formula; space group; theory; remark; result
Y4Ir7Ge6; Im-3m; HSE06; -; formation energy -1.05 eV per atom
rhombohedral TiSHCl; R3m, rhombohedral; HSE06+D3(BJ); -; calculated band gap Eg 2.05 eV
Sr2GaTe4; P21/m; r2SCAN; -; atomic volume 34.2 Å^3/atom
orthorhombic germanium monoxide (GeO); Cmce, orthorhombic; r2SCAN; -; "density ρ 4.781 g cm⁻³; mean nearest-neighbour distance 1.930 Å; cell parameter a 4.482 Å; lattice parameter b 4.802 Å; unit-cell parameter c 11.44 Å; avg. NN distance at the Ge site (4 neighbors) 2.152 Å"
tetragonal La2IrIn8; P4/mmm, tetragonal; LDA; doubtful: it includes the strain energy of another functional's geometry; formation energy -0.47 eV per atom
orthorhombic BaCu2Si; Pmmn, orthorhombic; r2SCAN; -; electronic density of states near the Fermi level (within about 0.2 eV) 0.312 states/eV per atom
Nb8Au; I4/mmm; HSE06; -; formation energy -0.07 eV per atom
tetragonal MgTiRh4Zn2; P4/mmm, tetragonal; SCAN; -; electronic density of states near the Fermi level (within about 0.2 eV) 0.350 states/eV per atom
orthorhombic Ta2NbC3; Cmcm, orthorhombic; AM05; -; electronic density of states near the Fermi level (within about 0.4 eV) 0.315 states/eV per atom
hexagonal PtCuAl6; P-6m2, hexagonal; r2SCAN; -; formation energy -0.24 eV per atom
monoclinic La4SnAsTe2; P2/m, monoclinic; MACE-MPA-0 (machine-learned potential); -; "GH 29.28 GPa; Young's modulus (Voigt–Reuss–Hill average) 73.72 GPa; polycrystalline Poisson's ratio ν (Hill average) 0.259; speed of sound (longitudinal, polycrystalline) 3.809 km s⁻¹; S-wave velocity of the polycrystalline material 2.172 km s⁻¹; θD from elastic constants 222.7 K"
tetragonal titanium oxyfluoride (TiOF2); P4/mmm, tetragonal; r2SCAN; -; formation energy -3.48 eV per atom
monoclinic SrSn2; C2/m, monoclinic; RPA@r2SCAN; doubtful: it includes the strain energy of another functional's geometry; formation energy -0.57 eV per atom
CaAg2C2O6; P-3; rev-vdW-DF2; -; average electron effective mass 0.68 m0
trigonal RbAgSiCl6; P312, trigonal; HSE06; -; average electron effective mass 0.66 m0
monoclinic Re3WTe2S2Se4; Pm, monoclinic; r2SCAN+rVV10; -; atomic volume 21.6 Å^3/atom